| compound | space group | system | functional | remark | result |
|---|---|---|---|---|---|
| Ni-Fe-Pt compound Ni₆FePt | Fm3̄m | 1 + 1 superlattice | DFT (PBE) | - | calculated density 10.69 g/cc; mean NN distance 2.549 angstrom; lattice parameter a 7.209 angstrom; average distance from Fe to its 12 nearest neighbors 2.549 angstrom; average distance from Pt to its 12 nearest neighbors 2.549 angstrom |
| InGaSeTe | - | free-standing 2D crystal | PBE+D3(BJ) | - | lattice parameter a 4.054 angstrom; mean NN distance 2.648 angstrom; out-of-plane distance between the outermost atoms 5.203 angstrom |
| Y-Fe-Ni-Pt compound YFeNi₃Pt | P6̄m2 | - | r2SCAN meta-GGA | - | net spin moment 0.73 μ_B/atom |
| Hf₂Ti₂CN | I4̄m2 | 1 + 1 superlattice | MACE-MPA-0 (machine-learned potential) | - | E_f -0.95 eV per atom |
| titanium selenide (TiSe₂) | - | free-standing 2D crystal | DFT-LDA | - | DOS within ~0.2 eV of EF 0.330 states/eV per atom |
| ordered CdTe₀.₅Se₀.₅ | P4/mmm | 3 + 3 superlattice | PW91 | doubtful | DOS within ~0.4 eV of EF 0.268 states/eV per atom |
| Y-Ni-Ir compound YNiIr | Pma2 | 2 + 2 superlattice | PET-OMat-S (machine-learned potential) | - | cell volume per atom 16.7 Å3/atom |
| Nb6IrAu | Pm-3 | 1 + 1 superlattice | PET-MAD-S 1.6 (machine-learned potential) | - | incompressibility 167 GPa |